DFT results

r2SCAN meta-GGA predicts that orthorhombic AlNbZr (space group Cmmm, #65) has a calculated band gap of 0.00 eV.